Calculated properties

Q: What does G0W0 from r²SCAN give for K2MoO2F4 (Cm, #8) (gap: G0W0)?
A: The computed minimum direct G0W0 band gap without excitonic effects is 6.95 eV.

Task: estimate the HSE06, on the structure from r²SCAN, of the electrons alone, at long wavelengths result for LiGdTi2O6 (Cmc2_1, #36).
Answer: real part of the refractive index 2.175 and refractive index anisotropy (Δn) 0.083

Q: What does rev-vdW-DF2 give for Li2PdAg2 (R-3m, #166)?
A: The density is 7.26 g/cc and the total density of states (TDOS) at EF is 0.277 per eV per atom.

Task: estimate the r²SCAN+rVV10 result for the (14-1) surface of (NO)F·4HF (Cc).
Answer: specific surface energy 0.20 J m-2

Task: estimate the HSE result for tin selenide (SnSe) (P-3m1, #164).
Answer: computed electronic band gap 0.83 eV
In the lab, SnSe (orthorhombic distorted rock salt) shows a band gap of 0.9 eV (300 K, indirect).

Q: What does r²SCAN give for the (10-1) facet of KTlRe2O8 (P-1, #2)?
A: The specific surface energy is 0.18 J m-2.

Task: estimate the r²SCAN result for RbNb6S8 (P-6).
Answer: density 5.35 g/cc, formation energy ΔEcp relative to the most competing phases -69 meV/atom, E_coh per atom 5.54 eV per atom and total density of states (TDOS) at EF 0.14 per eV per atom

Task: estimate the r²SCAN result for the (10-10) facet of Ta9Os8AuSn3Sb6 (P31m, #157).
Answer: specific surface energy 2.22 J m-2